Q: What does HSE06 on r²SCAN geometries give for the nearest metal to an H on metal at an O vacancy holding one H (charge -1; with two electrons trapped on metals) in underdense amorphous InGaZnO₄ of density 4.75 g/cm³ (remark: such values missed their lab check; a learned potential made the glass; some sites may ionize in a larger cell; most sites are probably less stable than at charge +1)?
A: The size of the quadrupole coupling C_Q of ⁶⁷Zn (mean over 4 sites where that is Zn) is 35.2 MHz, the size of the quadrupole coupling C_Q of ⁶⁷Zn (lowest of 4 sites where that is Zn) is 22.2 MHz, the size of the quadrupole coupling C_Q of ⁶⁷Zn (highest of 4 sites where that is Zn) is 52.3 MHz and the scatter (1σ) of the size of the quadrupole coupling C_Q of ⁶⁷Zn (over 4 sites where that is Zn) is 13.0 MHz.